Simulation summary

Crystal; Space group; Theory; Remark; Total energy with respect to the R-3m structure [meV atom⁻¹]
ordered Mg₀.₇₅Zn₀.₂₅O; #221; WC; doubtful: it includes the strain energy of another functional's geometry; -5.14
SiSn; P63mc; r2SCAN; doubtful: it includes the strain energy of another functional's geometry; -70.62
wurtzite SiGe; P63mc; PBEsol; doubtful: it includes the strain energy of another functional's geometry; 13.73
CaGa₂; #141; PET-MAD-S 1.6 (machine-learned potential); -; -143.0
wurtzite gallium(III) antimonide; -; PBE+D3(BJ); doubtful: it includes the strain energy of another functional's geometry; -245.4
GST-124; #160; rev-vdW-DF2; -; -106.8
ordered Sc₀.₅Al₀.₅N; #33; PBE; -; -13.66
CdCl2; Fm-3m; PBE; doubtful: it includes the strain energy of another functional's geometry; 219.3
HfSnO₄; #88; MACE-MPA-0 (machine-learned potential); -; -69.33
copper iron diselenide; #111; r2SCAN; "not the ground state; doubtful: it includes the strain energy of another functional's geometry"; -82.27
1T-tungsten(IV) sulfide; -; r²SCAN+rVV10; doubtful: it includes the strain energy of another functional's geometry; 3.96
ordered Ti₀.₅Zr₀.₅O₂; #88; LDA; doubtful: it includes the strain energy of another functional's geometry; -142.7
NiO2; Fd-3m; LDA; -; -7.16
2H-AuAlO2; P63/mmc; AM05; doubtful: it includes the strain energy of another functional's geometry; 0.21
sodium cobalt oxide; #59; PBE; doubtful: it includes the strain energy of another functional's geometry; 134.6
gallium monosulfide; #225; PET-MAD-S 1.6 (machine-learned potential); doubtful: it includes the strain energy of another functional's geometry; 333.1